Computed values

Calculations on the reaction WCl5 → WCl4* + Cl* at a full inhibitor layer of aniline (bound by aniline → C6H6N* + ½ H2; 2.0 per nm²) on W (110), bare (in-plane cell area 1.48 nm², pressure of the gas 10 Pa) with transition-state theory on r2SCAN+rVV10 (remark: not checked against measurements; from a constrained structure, not a true saddle; the inhibitors move aside, over an unknown barrier; with estimated vibrations) yield an Ea(from adsorbed state, 400 °C) in the Arrhenius rate law of 0.72 eV, a log10 A (s⁻¹), reaction from the adsorbed state, 400 °C of 13.2, a log10 of the first-order rate constant for reaction of the adsorbed species, in s⁻¹, at 400 °C of 7.8, a base-10 logarithm of the reverse rate coefficient in s⁻¹ at 400 °C of 5.6 and a log10(r_fwd / s⁻¹) per site at 400 °C, reverse reaction neglected of 4.0. Calculations on indium-doped Al0.83Sc0.17N, rocksalt phase, doping level 8.33% of cation sites (relaxed lattice parameters and positions (zero stress), one Al36Sc8In4N48 SQS, no configurational averaging) with r2SCAN+rVV10 yield an effective coordination number of N of 5.8 and an average first-shell bond length of N of 2.080 angstrom. Calculations on the reaction Ru(EtCp)2 → C14H17Ru* + H* (by C-H scission; Ru(EtCp)2 = bis(ethylcyclopentadienyl)ruthenium) at a full inhibitor layer of aniline (bound by aniline → C6H6N* + ½ H2; 1.9 per nm²) on Ru (0001), bare (in-plane cell area 1.57 nm², pressure of the gas 10 Pa) with transition-state theory on optB88-vdW//r2SCAN+rVV10 (remark: not checked against measurements; assumes that the H is carried off; with estimated vibrations) yield a log10 of the net rate per site in s⁻¹ at 150 °C, for this reaction in the absence of competing ones of 4.2, a log10 of the net rate per site in s⁻¹ at 250 °C, for this reaction in the absence of competing ones of 4.1 and a log10 of the net rate per site in s⁻¹ at 350 °C, for this reaction in the absence of competing ones of 4.1. With PBEsol, we obtain for Y-doped rutile TiO2 with 2 Y replacing Ti and 2 interstitial H per 8 formula units (lowest arrangement found, stress-free, space group Ima2, the ideal rutile cell's axes a ≤ b, single domain at 0 K and fixed strain) (remark: the same calculation in r2SCAN+rVV10 missed its lab check; undoped rutile TiO2 comes out much too soft) a dielectric constant along c between fields of ±1 MV/cm of 62.5, a Pc(Ec = 1 MV/cm) − Pc(0) for a field along c of 5.44 μC/cm2 and a volumetric capacitive energy density at 1 MV cm⁻¹ along c of 2.72 J/cm³. Calculations on an O atom (bonded to 1 In and 2 Ga; 2.56 Å from the defect) at an O vacancy holding two H (charge 0; as two H on metals; the missing O was bonded to 1 In, 1 Ga and 2 Zn; nearest metals Ga at 1.8 Å, Zn at 2.0 Å, In at 2.2 Å, Zn at 2.3 Å and In at 3.6 Å) in a-InGaZnO4 obtained at a quenching rate of 270 K ps⁻¹ with LAK on r2SCAN geometries (remark: such values missed their lab check; a learned potential made the glass) yield a ¹⁷O quadrupolar coupling constant C_Q of 4.90 MHz. Calculations on substitutional W at a lattice site 4.6 Å below the stepped Ir(211) surface with RPBE on rescaled rev-vdW-DF2 geometries (remark: the same calculation in rev-vdW-DF2 missed its lab check on pure metals) yield a substitution energy of W for Ir relative to bulk W and bulk Ir of -1.05 eV. With B2GP-PLYP-D3(BJ)//ωB97X-D3(BJ), we obtain for the ion-pair process e⁻ + Fe(CO)4(PH3) → [Fe(CO)4]⁻ + [PH3]⁺ + e⁻ (gas phase) (remark: not checked against measurements; the double hybrid and the other functionals disagree; spin-contaminated) a minimum energy thermochemically required for the reaction at 0 K of 10.83 eV. With ωB97X-D3(BJ), we obtain for gaseous Nb(NtBu)H3⁻ (doublet, anion of: (tert-butylimido)trihydridoniobium) a ZPE of 3.845 eV. Calculations on B33 AlZr ((111) single crystal, in-plane transport perpendicular to [10-1], fully diffuse surface scattering (p = 0)) with r2SCAN + a Boltzmann size-effect model (remark: not checked against measurements; its bulk resistivity comes from a calculation that missed its lab check) yield a thin-film resistivity at 295 K and 5 nm thickness of 74.9 μΩ-cm, a thin-film resistivity at 295 K and 10 nm thickness of 61.2 μΩ-cm and a thin-film resistivity at 295 K and 20 nm thickness of 54.5 μΩ-cm. With optB88-vdW//rev-vdW-DF2, we obtain for adsorbed SiCl on the (111) surface of molybdenum (slab area 1.2 × 10⁻¹⁴ cm² per cell) a ΔEf per adsorbate at θ = 0.8 nm⁻² (ref. SiH4(g), HCl(g), H2(g)) of -2.59 eV, a ΔEf per adsorbate at θ = 5.8 nm⁻² (ref. SiH4(g), HCl(g), H2(g)) of -2.96 eV, a ΔEf per adsorbate at θ = 6.7 nm⁻² (ref. SiH4(g), HCl(g), H2(g)) of -2.78 eV, a ΔEf per adsorbate at θ = 7.5 nm⁻² (ref. SiH4(g), HCl(g), H2(g)) of -2.68 eV, a ΔEf per adsorbate at θ = 10.0 nm⁻² (ref. SiH4(g), HCl(g), H2(g)) of -2.29 eV and a ΔEf per adsorbate at θ = 10.8 nm⁻² (ref. SiH4(g), HCl(g), H2(g)) of -2.17 eV. Calculations on the reaction MoO2Cl* + H2 → MoHOCl(OH)* on hydroxylated monoclinic ZrO2(-111), with 4.5 bridging OH per nm², carrying the product of O-H* + MoO2Cl2 → O-MoO2Cl* + HCl (in-plane cell area 1.33 nm², pressure of the gas 10 Pa) with transition-state theory on r2SCAN+rVV10 (remark: not checked against measurements; the precursor's own reaction is doubtful; the product can fall back, so it assumes a further step that takes 1 s; with estimated vibrations) yield a log10 of the net rate per site in s⁻¹ at 150 °C, for this reaction in the absence of competing ones of -17.7, a log10 of the net rate per site in s⁻¹ at 250 °C, for this reaction in the absence of competing ones of -16.5, a log10 of the net rate per site in s⁻¹ at 350 °C, for this reaction in the absence of competing ones of -15.7 and a log10 of the net rate per site in s⁻¹ at 450 °C, for this reaction in the absence of competing ones of -15.2. With ωB97M-V//ωB97X-D3(BJ), we obtain for gaseous GeH(NMe2)2 (name: bis(dimethylamido)hydridogermanium) a Ge 4p AO contribution to the ionized MO (vertical ionization) of 36 %, a N 2p AO contribution to the ionized MO (vertical ionization) of 34 %, a Ge 4s AO contribution to the ionized MO (vertical ionization) of 13 %, a H 1s AO contribution to the ionized MO (vertical ionization) of 12 % and an rms radius of the hole orbital for vertical ionization of 2.0 angstrom. Calculations on the Ge_{Te} defect in 2H-MoTe2 with r2SCAN+rVV10 yield a Bader charge on Ge for defect charge state q = 0 of -0.07 e and a Bader charge on Ge for defect charge state q = -1 of -0.21 e. With ωB97M-V//r2SCAN+rVV10, we obtain for the reaction N-H* + MgCp2 → N-Mg(C5H5)* + CpH (first ligand exchange) on (0001) surface of β-Si3N4 covered by 6.0 NH2 and 6.0 NH per nm² (slab model with a 1.50 nm² lateral cell) (remark: r2SCAN+rVV10 missed its lab check on barriers; a higher saddle may lie on the way) a forward reaction barrier from the adsorbed state of 1.53 eV, a ΔE‡ measured from the infinitely separated reactants of 0.73 eV and an activation energy of the reverse reaction starting from the adsorbed products of 0.44 eV. Calculations on CO adsorbed on the Al/Rh-terminated RhAl(110) surface with detailed balance with unit sticking on optB88-vdW//rev-vdW-DF2 (remark: the same calculation in rev-vdW-DF2 missed its lab check on binding energies) yield a log10 k_des (s⁻¹) at 200 °C of -2.9, a log10 k_des (s⁻¹) at 300 °C of 0.3 and a log10 k_des (s⁻¹) at 400 °C of 2.5. Calculations on an O atom (bonded to 4 In; 2.93 Å from the defect) at an O vacancy holding one H (charge -1; as H on metal; the missing O was bonded to 3 In; nearest metals In at 1.8 Å, In at 1.9 Å, In at 2.2 Å, In at 3.5 Å and In at 3.5 Å) in amorphous In2O3 with r2SCAN (remark: such values missed their lab check; a learned potential made the glass; it may ionize in a larger cell; metals trap two of the electrons, and in HSE06 such forms are almost never as stable as charge +1) yield a ¹⁷O quadrupolar coupling constant C_Q of -1.04 MHz and a ηQ of 0.60. Calculations on wurtzite AlN with 25% Mg and 25% Si on the cation sublattice (relaxed lattice parameters and positions (zero stress), one Al24Mg12Si12N48 SQS, no configurational averaging) with r2SCAN+rVV10 yield a density of 3.203 g/cm3, an effective frequency of polar phonons polarised perpendicular to c of 641 1/cm and an effective frequency of polar phonons polarized along c of 599 1/cm. Calculations on polar orthorhombic (Pca21) Hf0.5Zr0.5O2 with Gd on 6.25% of the cation sites, Ce on 3.12% of the cation sites and compensating vacancies on 1.56% of the O sites (stress-free, one quasi-random Zr15Hf14Gd2CeO63 cell, single domain, axis 1 the long one and 3 along the polarization as counted from fluorite) with LDA (remark: not checked against measurements) yield a C44 of 82 GPa, a C55 of 82 GPa and a C66 of 114 GPa. Calculations on a Cl atom (bonded to B) of intact adsorbed BCl3 on clean NiSi(010) (Pnma setting, b the shortest axis) (adsorbate coverage of 0.89 per nm²) with r2SCAN ΔSCF on r2SCAN+rVV10 geometries (remark: its lab check passed, but had no case like this; the thin slab distorts; the surface is metastable, as it has a lower form; at best metastable, as a reacted form is lower) yield a Cl 2p3/2 core-level binding energy relative to EF (calibrated against one experimental peak) of 199.25 eV. Calculations on the reaction Ti(N(CH3)2)2Cl2* + SiI3* → Ti(N(CH3)2)2Cl* + SiClI3* on Si-terminated C54-TiSi2(111) with optB88-vdW//rev-vdW-DF2 (remark: this method puts whole depositions too far uphill) yield a reaction energy with each species adsorbed separately of 1.45 eV. Calculations on gaseous IrO2Cl2 (name: dichlorodioxoiridium) with PBE0-D3(BJ)//ωB97X-D3(BJ) (remark: not checked against measurements; the double hybrid and the other functionals disagree) yield a vertical ionization potential of 10.10 eV and a vertical detachment energy of the anion of 5.04 eV. With LAK on r2SCAN geometries, we obtain for an O atom (bonded to 3 In and 1 Zn; 3.62 Å from the defect) at an O vacancy holding two H (charge +2; as one H on metal and a hydroxyl; the missing O was bonded to 3 In and 1 Zn; nearest metals Zn at 1.9 Å, In at 2.1 Å, In at 2.2 Å, In at 2.4 Å and In at 3.6 Å) in amorphous indium gallium zinc oxide with an atomic ratio of In:Ga:Zn = 4:1:1 (remark: such values missed their lab check; a learned potential made the glass) a ¹⁷O quadrupolar coupling constant C_Q of -2.55 MHz. Calculations on the (Sb_{Si}–N_{i}) defect complex in Si-I (total magnetic moment 1 μB for q = +1 and 0 μB for q = 0) with HISS (remark: such values missed their lab check) yield a vertical transition energy for radiative electron capture, initial charge state +1 of 0.24 eV, a vertical optical ionization energy, electron to the conduction band, initial charge state 0 of 1.30 eV, a vertical photoluminescence energy for hole capture at charge 0 of 0.13 eV and a vertical optical transition energy for hole ionization at q = +1 of 1.19 eV. Calculations on a two-atom system of uncharged Ag and Tl in free space (lowest electronic state found, positive when Tl carries the partial positive charge) with scalar-relativistic r2SCAN yield a dipole moment with the atoms 0.9 Å apart of 1.30 D, a dipole moment with the atoms 1 Å apart of -1.05 D, a dipole moment with the atoms 1.1 Å apart of 1.67 D, a dipole moment with the atoms 1.2 Å apart of 1.32 D, a dipole moment with the atoms 1.3 Å apart of 0.11 D and a dipole moment with the atoms 1.4 Å apart of 0.63 D.